First-principles data

hydroxylated m-HfO2(-111) surface (OH coverage: 2.3 nm⁻² terminal, 2.3 nm⁻² bridging), band of the antisymmetric Hf-O stretch of O bonded to two Hf (mixed with the antisymmetric Hf-O stretch of O bonded to three Hf; one mode per cell) at the reacting site after the step O-H* + O-HfCl3* → (O)2HfCl2* + HCl (earlier: HfCl4 binds at O-H and loses Cl as HCl), lateral cell size 1.3 nm²; rev-vdW-DF2 (remark: the product may have lower forms); mean length of the stretching bonds 1.907 Å
clean, fully strained Si0.5Ge0.5(001)-2×1, lattice-matched in plane to Si (strain −2.0%), reaction AsH3(g) → AsH2* + H* (dissociative adsorption) at the two atoms of one dimer (bare Ge and bare Ge), 2.36 nm² slab cell; r2SCAN+rVV10 (remark: this method missed its lab check on barriers; one random arrangement of the alloy); activation barrier (from the adsorbed state) 0.78 eV; transition-state energy (relative to the separated reactants) -0.08 eV; reverse barrier 1.67 eV
the gas-phase dissociation Si(nBu)Cl3 → Si(nBu)Cl2 + Cl; r2SCAN-D4//ωB97X-D3(BJ) (remark: not checked against measurements); bond dissociation energy at 0 K 4.68 eV
amorphous InGaZnO4 of low density (4.75 g/cm³), Zn atom (neighbours O at 1.88, 1.96, 1.99 and 2.03 Å; nearest metal Zn at 2.73 Å), defect-free, quenched sample 6; LAK ΔSCF on r2SCAN geometries (remark: not checked against measurements; a learned potential made the glass); core-level Zn 2p binding-energy shift (relative to its element's mean in the defect-free film) -0.28 eV
gas-phase dissociation ZnEt(OSiH3)⁻ → Zn(OSiH3) + C2H5⁻; ωB97M-V//ωB97X-D3(BJ) (remark: not checked against measurements); dissociation energy at 0 K 3.39 eV
gas-phase dissociation ZrCl3(OEt) → ZrCl2(OEt) + Cl; ωB97M-V//ωB97X-D3(BJ) (remark: not checked against measurements); bond dissociation energy at 0 K 4.98 eV
noncentrosymmetric orthorhombic Pca2₁ polymorph of ZrO2, (111)-oriented film, ε = 0% (biaxial), monodomain, x1 along the long cell axis, x3 along P referenced to fluorite; r2SCAN+rVV10 (remark: not checked against measurements); piezoelectric constant e33 -1.67 C/m²; piezoelectric constant e31 -1.67 C/m²; piezoelectric constant e32 -1.91 C/m²; piezoelectric constant e15 -0.26 C/m²; piezoelectric constant e24 0.73 C/m²
SiGe (F-43m) with B replacing 1.56% of the Ge atoms (3.7×10²⁰ cm⁻³), chemically ordered alloy, periodic neutral impurities, r2SCAN lattice of the undoped host, spin-orbit coupling neglected; LAK on r2SCAN geometries (remark: not checked against measurements); Fermi level below the valence band edge 0.184 eV; Fermi level below the conduction band edge 1.284 eV
bare Mo(110) slab, surface Mo atom (bonded to 10 Mo, and to O and C of the adsorbate; level with the adsorbate-free surface's top heavy atom; one of 2 alike) beside intact adsorbed RuCpEt(CO)2, adsorption density 0.89 nm⁻²; r2SCAN+rVV10; shortest bond length Mo-Mo 2.62 Å; longest bond length Mo-Mo 3.18 Å; bond length Mo-O (to the adsorbate) 2.18 Å; bond length Mo-C (to the adsorbate) 2.23 Å
O-bound tris(dimethylamido)molybdenum fragment from the reaction of Mo(NMe2)4 with surface O-H (byproduct HNMe2) on amorphous SiO2 having 4.1 OH per nm², reaction Mo(NMe2)3* + H2 → MoH(NMe2)2* + HNMe2, cell footprint 1.45 nm², gas pressure set to 10 Pa; transition-state theory on optB88-vdW//r2SCAN+rVV10 (remark: not checked against measurements; a structure isn't fully relaxed; one patch of a glass that a learned potential made; the adsorbed molecule has a nearly broken bond; the slab has a lower form); log10 of the net rate per site in s⁻¹, ignoring competing reactions (150 °C) -9.6; log10 of the net rate per site in s⁻¹, ignoring competing reactions (250 °C) -7.2; log10 of the net rate per site in s⁻¹, ignoring competing reactions (350 °C) -5.6; log10 of the net rate per site in s⁻¹, ignoring competing reactions (450 °C) -4.4
gas-phase dissociation Hf(NMe2)2(OH)2⁺ → Hf(NMe2)2(OH) + OH⁺; ωB97M-V//ωB97X-D3(BJ) (remark: not checked against measurements); dissociation energy at 0 K 11.60 eV
ScIr3Si7 (R-3c), after r2SCAN structural relaxation; LAK (remark: its Fermi surface is small, so slight doping could change this greatly); product ρλ of resistivity and mean free path (constant mean free path, along a) 287 ×10⁻¹⁶ Ω m²; product ρλ of resistivity and mean free path (constant mean free path, along c) 398 ×10⁻¹⁶ Ω m²; product ρλ of resistivity and mean free path (constant mean free path, from the conductivity's mean over directions) 316 ×10⁻¹⁶ Ω m²
NiSi (nickel monosilicide) (Pnma), sulfur trapped by the silicon vacancy; r2SCAN+rVV10 on rescaled r2SCAN geometries (remark: not checked against measurements); log10 of the vacancies per host atom needed to trap half of the S (100 °C) -58.5; log10 of the vacancies per host atom needed to trap half of the S (400 °C) -32.6; log10 of the vacancies per host atom needed to trap half of the S (800 °C) -20.6
CaPd2Si2 (I4/mmm), after r2SCAN structural relaxation; r2SCAN + spin-orbit coupling + Boltzmann transport with a constant mean free path (remark: the same calculation in r2SCAN missed its lab check); apparent carrier density from the size of the mean Hall coefficient at 295 K 13.4 ×10²² cm⁻³; Hall mobility at 295 K per nm of mean free path 0.415 cm²/(V s)
gas-phase reaction ZrBr(NMe2)3 → ZrBr(NMe2)2 + NMe2; PBE0-D3(BJ) (remark: not checked against measurements); bond dissociation enthalpy at 298 K 363.7 kJ/mol; reaction entropy at 298 K and 1 bar 199 J/(mol K)
the reaction Ru(acac)3* → Ru(CH3C(O)CHC(CH2)O)(acac)2* + H* on Ru(0001) precovered with 5.0 O per nm², 1.59 nm² cell, acac: acetylacetonate; harmonic transition-state theory on RPBE//rev-vdW-DF2 (remark: any barrier to entering the layer is left out; may be too fast, as any rise to the separated fragments isn't counted); log10 of the reaction probability per collision from the gas (300 °C, if the layer doesn't block it) -28.5